First-principles data

gaseous ReMe4, name: tetramethylrhenium | binary-encounter-Bethe (BEB) theory on G0W0 levels//ωB97X-D3(BJ) (remark: not checked against measurements) | peak total electron-impact ionization cross section: 21.7 Å² | electron energy at the peak of the ionization cross section: 66 eV